[TASK] CsB3O5 (space group #19), with r2SCAN cell and atomic positions: calculated minimum vertical gap between the valence and conduction bands = 8.61 eV [lab value: optical gap 7.42 eV (absorption edge)]
[B3LYP] half-Heusler HoNiSb (remark: 4f levels left out): calculated minimum vertical gap between the valence and conduction bands = 1.82 eV